{"formula": "amorphous InGaZnO4 of low density (5.24 g/cm³)", "case": "O atom (bonded to 1 In, 2 Ga and 1 Zn; 3.91 Å from the defect) at an O vacancy (charge 0; the missing O was bonded to 2 In and 2 Zn; nearest metals In at 2.1 Å, In at 2.1 Å, Zn at 2.5 Å, Zn at 2.6 Å and Ga at 3.7 Å)", "xc": "DFT-r2SCAN", "remark": "such values missed their lab check; a learned potential made the glass; includes a lasting rearrangement of the glass", "¹⁷O NMR quadrupolar coupling parameter C_Q [MHz]": -2.82, "EFG asymmetry parameter η": 0.73}